Computed values

We ran r2SCAN on lithium nitride hydride [I4₁/a] and found that its basal-plane hole effective mass is 3.9 mₑ and its hole eff. mass (c direction) is 2.2 mₑ.

We ran r²SCAN+rVV10 on C₁₀H₈Cl₃NOS [P1̄] and found that its effective mass of holes at 19° to the ac-plane normal is 11 mₑ, its effective mass of holes in a direction inclined at 25° to [11̄1] is 18 mₑ and its effective mass of holes in a direction inclined at 4° to [101̄] is 50 mₑ.

When Rb4OTe [Cmcm] is calculated with r²SCAN+rVV10, the hole eff. mass (c direction) is 4.2 mₑ, the m*h,a is 15 mₑ and the mh* (∥ b) is 32 mₑ.

We ran r²SCAN+rVV10 on ClTe₂TlU [P2₁/m] and found that its mh* (∥ b) is 0.46 mₑ and its hole effective mass mh* at 2° from [001] is 18 mₑ.

We ran r²SCAN+rVV10 on H2SO4 [P21/c] and found that its effective hole mass along a direction tilted 14° from the normal to the b–c plane is 8.3 mₑ, its mh* (∥ b) is 17 mₑ and its hole effective mass mh* at 14° from [001] is 38 mₑ.

We ran r2SCAN on N₂PaRb [R3̄m] and found that its basal-plane hole effective mass is 0.73 mₑ and its hole eff. mass (c direction) is 2.1 mₑ.

When AgCr₂O₈Y [I4̄m2] is calculated with r2SCAN, the basal-plane hole effective mass is 3.7 mₑ and the hole eff. mass (c direction) is 4.4 mₑ.

We ran r2SCAN on scheelite-type zirconium germanate and found that its basal-plane hole effective mass is 2.3 mₑ and its hole eff. mass (c direction) is 25 mₑ.

When Rb3GeS3 [C2/m] is calculated with r²SCAN+rVV10, the mh* (2° from c*) is 1.1 mₑ, the mh* (∥ b) is 1.6 mₑ and the hole effective mass at 2° from the a axis is 6.2 mₑ.

We ran r²SCAN+U+rVV10 on Br₆MgMnPb [P3̄1c] and found that its basal-plane hole effective mass is 1.8 mₑ and its hole eff. mass (c direction) is 2.6 mₑ.

When C₁₉H₁₅F₃N₂ [P1̄] is calculated with r²SCAN+rVV10, the effective mass of holes in a direction inclined at 32° to [111] is 4.3 mₑ and the effective mass of holes in a direction inclined at 15° to [11̄1̄] is 8.8 mₑ.

When chloroaniline [P2₁/c] is calculated with r²SCAN+rVV10, the effective hole mass mh along the reciprocal axis a* is 2.0 mₑ, the hole eff. mass (c direction) is 22 mₑ and the mh* (∥ b) is 24 mₑ.

We ran r2SCAN on O₆TeTlV [P312] and found that its basal-plane hole effective mass is 1.3 mₑ and its hole eff. mass (c direction) is 0.39 mₑ.

When Ba2NiTeO6 [R-3m] is calculated with r²SCAN+U, the basal-plane hole effective mass is 2.2 mₑ and the hole eff. mass (c direction) is 23 mₑ.

When FrK2H3 [P-3m1] is calculated with r²SCAN+rVV10, the basal-plane hole effective mass is 1.6 mₑ and the hole eff. mass (c direction) is 0.45 mₑ.

We ran r2SCAN on yttrium dititanate [P2₁] and found that its effective mass of holes in a direction inclined at 14° to [101] is 1.9 mₑ, its effective mass of holes in a direction inclined at 17° to [101̄] is 2.8 mₑ and its mh* (∥ b) is 5.6 mₑ.